SnPb5S2Se4 (C2/m) was studied in SOGGA (remark: doubtful: the cell and its end members may not have kept one structure), where its enthalpy of mixing ΔH_mix from the Immm end members Pb3SSe2 and Sn3SSe2 equals 3.950 meV/atom.